Computed values

Compound, Case, Method, Remark, Result
polar orthorhombic (Pca21) Hf0.5Zr0.5O2 with Mn on 6.25% of the cation sites and compensating vacancies on 3.12% of the O sites, "stress-free, one quasi-random Hf15Zr15Mn2O62 cell, uniform polarization reversal through the tetragonal structure", r²SCAN+rVV10, not checked against measurements, "ferroelectric switching barrier 43.6 meV per formula unit; energy offset of the reversed-polarization state from the starting state, without dopant migration 23.7 meV per formula unit; half of the polarisation reversal 2P_s along the c-axis 45.9 μC/cm2"
polar orthorhombic (Pca21) ZrO2 with Zn on 6.25% of the cation sites and compensating vacancies on 3.12% of the O sites, "cell relaxed to zero stress, single Zr30Zn2O62 SQS, all units switched together through Pbcm, oxygen penetrating the cation planes", PBEsol, not checked against measurements; includes an atom's hop to another site, "ferroelectric switching barrier 132.6 meV per formula unit; energy offset of the reversed-polarization state from the starting state, without dopant migration 24.3 meV per formula unit; half of the polarisation reversal 2P_s along the c-axis 71.8 μC/cm2"
Ga-doped wurtzite Al0.83Sc0.17N with Ga on 33.3% of cation sites, "0 GPa, one Al24Ga16Sc8N48 quasirandom supercell, lowest of the unconstrained ferroelectric switching paths found, 48 formula units", r²SCAN+rVV10, not checked against measurements, ferroelectric switching barrier 94.3 meV per formula unit
Yb-doped wurtzite GaN with Yb on 8.33% of cation sites, "0 GPa, one Ga44Yb4N48 quasirandom supercell, lowest of the unconstrained ferroelectric switching paths found, 48 formula units", r2SCAN, not checked against measurements, ferroelectric switching barrier 98.1 meV per formula unit
Pca2₁ HfO2 with La on 3.12% and Nb on 3.12% of the cation sites, "σ = 0, Hf30LaNbO64 SQS (one configuration), homogeneous P reversal through P4_2/nmc", HSE06 on r²SCAN+rVV10 geometries, not checked against measurements, ferroelectric switching barrier 65.2 meV per formula unit
polar o-HfO2 with 18.8% of the cations replaced by Ce, "at zero stress, one Hf26Ce6O64 SQS realization, spatially uniform switching, roles of polar and spacer layers exchanged", HSE06 on r²SCAN+rVV10 geometries, "not checked against measurements; may be too low, as this method's own top may lie elsewhere; another path to the same state is lower", ferroelectric switching barrier 32.5 meV per formula unit
"wz-Al0.67Sc0.33N:Ca,Si with 4.17% Ca and 4.17% Si as percentages of all cation sites", "stress-free, single Al28Sc16Si2Ca2N48 special quasirandom structure, collective polarization reversal through the hexagonal-BN-like intermediate", HSE06 on r²SCAN+rVV10 geometries, not checked against measurements, ferroelectric switching barrier 93.8 meV per formula unit
polar orthorhombic (Pca21) Hf0.5Zr0.5O2 with Ca on 3.12% of the cation sites and compensating vacancies on 1.56% of the O sites, "film orientation (111), -3% biaxial strain, single quasi-random Zr16Hf15CaO63 supercell, lowest unconstrained path located for switching 32 formula units", HSE06 on r²SCAN+rVV10 geometries, not checked against measurements, ferroelectric switching barrier 25.8 meV per formula unit
B-doped wurtzite Ga0.75Sc0.25N with B on 4.17% of cation sites, "0 GPa, one Ga34Sc12B2N48 quasirandom supercell, lowest of the unconstrained ferroelectric switching paths found, 48 formula units", r2SCAN, not checked against measurements, ferroelectric switching barrier 83.3 meV per formula unit
"polar orthorhombic (Pca21) HfO2 with Zr on 25% of the cation sites, with the dopants filling adjacent cation planes in turn, normal to the polar phase's a axis", "stress-free, Hf24Zr8O64 cell, uniform polarization reversal through the tetragonal structure", PBEsol, not checked against measurements, "ferroelectric switching barrier 68.9 meV per formula unit; energy offset of the reversed-polarization state from the starting state, without dopant migration 0.0 meV per formula unit; half of the polarisation reversal 2P_s along the c-axis 54.5 μC/cm2"
B-doped wurtzite AlN with B on 16.7% of cation sites, "film orientation (0001), -3% biaxial strain, single quasi-random Al40B8N48 supercell, lowest unconstrained path located for switching 48 formula units", PBEsol, not checked against measurements, ferroelectric switching barrier 85.5 meV per formula unit
polar orthorhombic (Pca21) ZrO2 with Sc on 6.25% of the cation sites and compensating vacancies on 1.56% of the O sites, "(001) epitaxial film, biaxial strain of +2%, alloy modelled by one Zr30Sc2O63 SQS, spatially uniform switching where the spacer layers turn polar and the polar layers turn into spacers", HSE06 on r²SCAN+rVV10 geometries, "not checked against measurements; the path passes a structure below both polar states; may be too low, as this method's own top may lie elsewhere", ferroelectric switching barrier 8.2 meV per formula unit
polar orthorhombic (Pca21) ZrO2 with Mg on 3.12% of the cation sites and compensating vacancies on 1.56% of the O sites, "(111) epitaxial film, biaxial strain of -1%, alloy modelled by one Zr31MgO63 SQS, spatially uniform switching via a tetragonal structure", r2SCAN, not checked against measurements, "ferroelectric switching barrier 30.8 meV per formula unit; energy offset of the reversed-polarization state from the starting state, without dopant migration 9.1 meV per formula unit; half of the polarisation reversal 2P_s along the c-axis 49.2 μC/cm2"
"wz-GaN:Ca,Ti with 12.5% Ca and 12.5% Ti as percentages of all cation sites", "stress-free, single Ga36Ca6Ti6N48 special quasirandom structure, collective polarization reversal through the hexagonal-BN-like intermediate", LDA, not checked against measurements, "ferroelectric switching barrier 281.2 meV per formula unit; energy offset of the reversed-polarization state from the starting state, without dopant migration -2.9 meV per formula unit; half of the polarisation reversal 2P_s along the c-axis 126.4 μC/cm2"
La-doped wurtzite AlN with La on 16.7% of cation sites, "film orientation (0001), -3% biaxial strain, single quasi-random Al40La8N48 supercell, lowest unconstrained path located for switching 48 formula units", PBEsol, not checked against measurements, ferroelectric switching barrier 52.1 meV per formula unit
polar orthorhombic (space group No. 29) HfO2 co-substituted with Gd (6.25% of cation sites) and Ti (3.12% of cation sites) plus compensating O-site vacancies (1.56% of O sites), "at zero stress, one Hf29Gd2TiO63 SQS realization, spatially uniform switching, roles of polar and spacer layers exchanged", HSE06 on r²SCAN+rVV10 geometries, "not checked against measurements; may be too low, as this method's own top may lie elsewhere; another path to the same state is lower", ferroelectric switching barrier 44.2 meV per formula unit
polar o-Hf0.5Zr0.5O2 with 6.25% of the cations replaced by Ce, "film orientation (111), -3% biaxial strain, single quasi-random Hf15Zr15Ce2O64 supercell, lowest unconstrained path located for switching 32 formula units", PBEsol, not checked against measurements; the path passes a structure below both polar states, ferroelectric switching barrier 7.2 meV per formula unit
polar orthorhombic (Pca21) HfO2 with Ca on 3.12% of the cation sites and compensating vacancies on 1.56% of the O sites, "(111) film at -2% biaxial strain, one quasi-random Hf31CaO63 cell, uniform polarization reversal through the tetragonal structure", HSE06 on r²SCAN+rVV10 geometries, "not checked against measurements; the tetragonal structure is no minimum here, so the path may pass by others", ferroelectric switching barrier 48.0 meV per formula unit
In-doped wurtzite AlN with In on 25% of cation sites, "stress-free, single Al36In12N48 special quasirandom structure, collective polarization reversal through the hexagonal-BN-like intermediate", r²SCAN+rVV10, not checked against measurements, "ferroelectric switching barrier 331.3 meV per formula unit; energy offset of the reversed-polarization state from the starting state, without dopant migration 1.3 meV per formula unit; half of the polarisation reversal 2P_s along the c-axis 127.7 μC/cm2"
Y-doped wurtzite Al0.83Sc0.17N with Y on 8.33% of cation sites, "0 GPa, one Al36Sc8Y4N48 quasirandom supercell, lowest of the unconstrained ferroelectric switching paths found, 48 formula units", r²SCAN+rVV10, not checked against measurements, ferroelectric switching barrier 62.6 meV per formula unit
polar orthorhombic (Pca21) Hf0.5Zr0.5O2 with Ba on 3.12% of the cation sites and compensating vacancies on 1.56% of the O sites, "stress-free, one quasi-random Zr16Hf15BaO63 cell, lowest unconstrained path found for polarization reversal in 32 formula units", r²SCAN+rVV10, not checked against measurements, ferroelectric switching barrier 51.9 meV per formula unit
polar orthorhombic (Pca21) ZrO2 with La on 6.25% of the cation sites and compensating vacancies on 1.56% of the O sites, "σ = 0, Zr30La2O63 SQS (one configuration), homogeneous P reversal through P4_2/nmc", LDA, not checked against measurements, "ferroelectric switching barrier 37.6 meV per formula unit; energy offset of the reversed-polarization state from the starting state, without dopant migration 35.3 meV per formula unit; half of the polarisation reversal 2P_s along the c-axis 45.3 μC/cm2"
polar o-Hf0.5Zr0.5O2 with 6.25% of the cations replaced by Si, "film orientation (111), 0% biaxial strain, single quasi-random Hf15Zr15Si2O64 supercell, lowest unconstrained path located for switching 32 formula units", PBEsol, not checked against measurements; may be too low, ferroelectric switching barrier 1.4 meV per formula unit
polar orthorhombic (Pca21) ZrO2 with Dy on 6.25% of the cation sites and compensating vacancies on 1.56% of the O sites, "0 GPa, one Zr30Dy2O63 quasirandom supercell, lowest of the unconstrained ferroelectric switching paths found, 32 formula units", LDA, not checked against measurements, ferroelectric switching barrier 23.1 meV per formula unit
polar orthorhombic (space group No. 29) Hf0.5Zr0.5O2 co-substituted with Y (6.25% of cation sites) and Ti (3.12% of cation sites) plus compensating O-site vacancies (1.56% of O sites), "cell relaxed to zero stress, single Zr15Hf14Y2TiO63 SQS, all units switched together through Pbcm, oxygen penetrating the cation planes", r2SCAN, not checked against measurements, "ferroelectric switching barrier 149.1 meV per formula unit; energy offset of the reversed-polarization state from the starting state, without dopant migration 7.6 meV per formula unit; half of the polarisation reversal 2P_s along the c-axis 68.7 μC/cm2"
polar orthorhombic (Pca21) HfO2 with Ce on 12.5% of the cation sites, "stress-free, one quasi-random Hf28Ce4O64 cell, uniform polarization reversal through the tetragonal structure", LDA, not checked against measurements, "ferroelectric switching barrier 49.0 meV per formula unit; energy offset of the reversed-polarization state from the starting state, without dopant migration 3.6 meV per formula unit; half of the polarisation reversal 2P_s along the c-axis 50.7 μC/cm2"
polar orthorhombic (Pca21) Hf0.5Zr0.5O2 with La on 6.25% of the cation sites and compensating vacancies on 1.56% of the O sites, "σ = 0, Hf15Zr15La2O63 SQS (one configuration), homogeneous P reversal through P4_2/nmc", PBEsol, not checked against measurements; the tetragonal structure is distorted, "ferroelectric switching barrier 52.1 meV per formula unit; energy offset of the reversed-polarization state from the starting state, without dopant migration 39.0 meV per formula unit; half of the polarisation reversal 2P_s along the c-axis 47.7 μC/cm2"
"wz-AlN:Zn,Ti with 12.5% Zn and 12.5% Ti as percentages of all cation sites", "0 GPa, one Al36Zn6Ti6N48 quasirandom supercell, lowest of the unconstrained ferroelectric switching paths found, 48 formula units", PBEsol, not checked against measurements, ferroelectric switching barrier 75.3 meV per formula unit
polar orthorhombic (Pca21) HfO2 with Ba on 3.12% of the cation sites and compensating vacancies on 1.56% of the O sites, "(001) epitaxial film, biaxial strain of +2%, alloy modelled by one Hf31BaO63 SQS, spatially uniform switching via a tetragonal structure", r2SCAN, "not checked against measurements; the tetragonal structure is no minimum here, so the path may pass by others", "ferroelectric switching barrier 54.2 meV per formula unit; energy offset of the reversed-polarization state from the starting state, without dopant migration 38.8 meV per formula unit; half of the polarisation reversal 2P_s along the c-axis 37.9 μC/cm2"
polar o-ZrO2 with 18.8% of the cations replaced by Sn, "σ = 0, Zr26Sn6O64 SQS (one configuration), homogeneous P reversal through P4_2/nmc", HSE06 on r²SCAN+rVV10 geometries, not checked against measurements, ferroelectric switching barrier 35.7 meV per formula unit
polar orthorhombic (Pca21) HfO2 with Yb on 6.25% of the cation sites and compensating vacancies on 1.56% of the O sites, "0 GPa, one Hf30Yb2O63 quasirandom supercell, lowest of the unconstrained ferroelectric switching paths found, 32 formula units", PBEsol, not checked against measurements, ferroelectric switching barrier 52.0 meV per formula unit
polar orthorhombic (Pca21) ZrO2 with Al on 6.25% of the cation sites and compensating vacancies on 1.56% of the O sites, "Zr30Al2O63 SQS (one configuration), (001) film strained biaxially by +2%, collective polarization reversal, anions crossing the cation planes, Pbcm-mediated", HSE06 on r²SCAN+rVV10 geometries, not checked against measurements; the polar phase is strongly distorted, ferroelectric switching barrier 192.5 meV per formula unit